| Crystal | Space group | System | Theory | E − E_ref (LDA, ref: lower-energy structure in the trial report) [meV/atom] |
|---|---|---|---|---|
| CuTe | F-43m | compare: structure | LDA against the same structure | 59 |
| CaMg2Bi2 | P6_3/mmc | compare: structure | LDA against the same structure | 53 |
| NiIrZn2 | Fm-3m | compare: structure | LDA against the same structure | 16 |